DFT results

We ran evGW0@r2SCAN on Sr2Bi2O7 (C2/m) and found that its theoretical direct band gap is 3.400 eV. When stannite-type Cu<sub>2</sub>HgGeS<sub>4</sub> (+2% uniaxial strain along [100]) is calculated with HSE06, the theoretical direct band gap is 1.113 eV, the strain-induced change in total energy is 1.318 meV per atom and the longitudinal stress in uniaxial tension (+) or compression (−) is 1.065 GPa. Experiment gives unstrained Cu2HgGeS4 (high-temperature orthorhombic, Pmn21) a band gap of 1.6 eV. We ran r2SCAN on Mg1 P2 Pb1 (I-42d, No. 122) and found that its theoretical direct band gap is 0.751 eV. When O11 Sc2 Si4 (P-1, No. 2) (at 3 GPa) is calculated with LDA, the theoretical direct band gap is 4.067 eV. When Cs1 Pb1 Sb1 (P6<sub>3</sub>mc, No. 186) is calculated with HSE06 (remark: doubtful: the step to a band edge, which was taken from another method's bands, may not hold here), the theoretical direct band gap is 0.784 eV. When Ba2TiOS3 (Immm) is calculated with HSE06, the theoretical direct band gap is 1.756 eV. We ran HSE06 on As2 Ni1 Sr1 Ti1 (I-4m2, No. 119) (remark: doubtful) and found that its theoretical direct band gap is 0.599 eV. We ran PBEsol on ordered Cd<sub>0.125</sub>Zn<sub>0.875</sub>O (P3m1, No. 156) and found that its theoretical direct band gap is 0.457 eV. We ran HSE06+D3 on carbon dioxide-III (at 6 GPa) and found that its theoretical direct band gap is 9.332 eV and its directionally averaged hole effective mass (harmonic mean) is 2.019 m₀. We ran HSE06 on Pb1 Se8 Sr1 W2 (I-4, No. 82) and found that its theoretical direct band gap is 1.373 eV and its directionally averaged hole effective mass (harmonic mean) is 0.985 m₀. We ran HSE06+D3(BJ) on C4 Cl3 Co1 Ge1 O4 (R3, No. 146) and found that its theoretical direct band gap is 4.671 eV, its VRH shear modulus G is 3.49 GPa, its Hill Young's modulus E<sub>H</sub> is 9.15 GPa, its elastic constant C<sub>11</sub> is 13.92 GPa, its elastic constant C<sub>12</sub> is 7.44 GPa and its elastic constant C<sub>13</sub> is 2.36 GPa. We ran DD-RSH-CAM on C4H5NO4Te (P-1) and found that its theoretical direct band gap is 4.156 eV.